Calculated properties

Crystal  System  Theory  Remark  Base-10 logarithm of the per-molecule reaction rate in s⁻¹ at 200 °C and p(co-reactant) = 100 Pa  Base-10 logarithm of the per-molecule reaction rate in s⁻¹ at 300 °C and p(co-reactant) = 100 Pa  Base-10 logarithm of the per-molecule reaction rate in s⁻¹ at 400 °C and p(co-reactant) = 100 Pa
the gas-phase reaction Ru(Me-amd)2(CO)2 + NH3 → Ru(NH2)(Me-amd)(CO)2 + HMe-amd  Me-amd: N,N'-dimethylacetamidinato  transition-state theory on r2SCAN-D4//PBE0-D3(BJ)  not checked against measurements; the saddle lies below the separated products; the reactants first form a complex; the barrier from the reactants' complex may be much higher  -3.0  -0.8  0.8
gas-phase reaction Ir(dmap)3 + H2O → Ir(OH)(dmap)2 + Hdmap  dmap: 1-dimethylamino-2-propoxo  transition-state theory on ωB97M(2)//PBE0-D3(BJ)  not checked against measurements; the saddle lies below the separated products; the barrier from the reactants' complex may be much higher  1.2  1.5  1.6